Calculated properties

Compound & Symmetry & Theory & Computed bandgap energy [eV] \\
\hline
Cs2SnBr2F4 & I4/mmm & DFT-r2SCAN & 4.12 \\